Computed values

Crystal; System; Functional; Result
gaseous La(NH2)2⁺; singlet, cation of: diamidolanthanum; ωB97X-D3(BJ); "distance between the central La atom and a coordinating N atom 2.215 Å; angle N-La-N 107 deg"
gaseous La(iPr-fmd)3; iPr-fmd: N,N'-diisopropylformamidinato; PBE0-D3(BJ); "distance from the central La to the ligand N atom 2.512 Å; partial charge on the central La from IAO population analysis 1.24 e; net Bader charge on the La center 2.21 e"
gaseous La(Me-amd)3; Me-amd: N,N'-dimethylacetamidinato; PBE0-D3(BJ); "distance from the central La to the ligand N atom 2.507 Å; partial charge on the central La from IAO population analysis 1.27 e; net Bader charge on the La center 2.20 e"
gaseous La(NHtBu)3; -; PBE0-D3(BJ); "distance from the central La to the ligand N atom 2.284 Å; partial charge on the central La from IAO population analysis 1.10 e; net Bader charge on the La center 2.03 e"